Simulation summary

Compound & Space group & Method & Electronic DOS in a window of about ±0.4 eV centered on the Fermi energy [states/eV per atom] \\
\hline
Ta-Mn-Mo compound Ta8MnMo & P-1, #2 & AM05 & 0.919 \\